Simulation summary

Calculations on the reaction of adsorbed MoI with adsorbed H to give adsorbed Mo and adsorbed HI on the Si-terminated (112) surface of tetragonal MoSi₂ with rev-vdW-DF2 yield a transition-state Mo–I bond length for the bond being broken of 4.75 Å, an I-H bond length in the transition state (forming bond) of 1.82 Å, a magnitude of the TS imaginary frequency with the slab atoms held fixed of 47 cm-1, a q_Bader(ads) at the TS of -0.20 e and a zero-point vibrational energy correction to the forward reaction barrier of -0.10 eV.